Calculated properties

triclinic C56H62Sn2 (P-1, no. 2) was studied in r2SCAN+D3(BJ), where its electron effective mass m* equals 1.38 m_e.
monoclinic FeTlSe2 (C2/m, no. 12) (ε = -3% along [010], all other strain components zero) was studied in vdW-DF (remark: not the ground state; doubtful), where its calculated energy gap equals 0.00 eV. In the lab, unstrained FeTlSe2 (C2/m) shows a band gap of 0.68 eV (electrical conductivity vs temperature).